We ran DFT-LDA on LaSc4 (I4/mmm) (-1.2% uniaxial strain along [001]) and found that its density of states within about 0.2 eV of the Fermi level is 1.868 states/eV per atom.
When GaY3Zn2 (P4/mmm, #123) is calculated with DFT (PBEsol), the density of states within about 0.2 eV of the Fermi level is 0.890 states/eV per atom, the shear modulus (Hill average) is 37.60 GPa, the Young's modulus (Hill average) is 95.53 GPa, the elastic constant C11 is 98.67 GPa, the elastic constant C12 is 51.11 GPa and the elastic constant C13 is 56.32 GPa.
When C2Hf3N (P-3m1, #164) (+5.4% shear strain between [0001] and [1-100]) is calculated with LDA (VWN), the density of states within about 0.2 eV of the Fermi level is 0.164 states/eV per atom.
We ran DFT (PBEsol) on Pb6Se7Zn (I4/mmm, #139) and found that its volume is 27.3 Å³/atom.
When BaNi2Cd (R-3m) (on the lattice of BaRh2Cd) is calculated with hybrid DFT (HSE06), the calculated band gap is 0.00 eV.
When Hg2MgSe2Te (Cmc21, #36) is calculated with DFT (r2SCAN), the volume is 30.3 Å³/atom.
When BeS2Zn (Pmn21, #31) is calculated with DFT-LDA, the calculated smallest direct gap is 2.632 eV.
We ran DFT (r2SCAN) on In3Pd2 (P-3m1, #164) (-0.8% biaxial strain in the (0001) plane) and found that its calculated band gap is 0.00 eV.
We ran hybrid DFT (HSE06) on Cu2Se2SiTe2Zn (Fmm2, #42) and found that its calculated band gap is 0.94 eV.
When Zn2Cu (P4/nmm) (-2.4% biaxial strain in the (001) plane) is calculated with DFT (PBEsol), the lowest optical phonon at the zone centre (negative if imaginary) is 72.54 cm⁻¹.
We ran DFT (PBEsol) on As3GaHf2 (P-4m2, #115) and found that its energy of formation is -0.77 eV/atom.
We ran DFT (PBEsol) on In2NTi2 (R-3m, #166) and found that its resistivity times mean free path, ρλ (in the basal plane) is 13.46 10⁻¹⁶ Ω m², its resistivity times mean free path, ρλ (along c) is 36.27 10⁻¹⁶ Ω m², its Poisson's ratio (Hill average) is 0.286, its longitudinal speed of sound in a polycrystal is 5.199 km/s, its transverse speed of sound in a polycrystal is 2.848 km/s and its elastic Debye temperature is 374.1 K.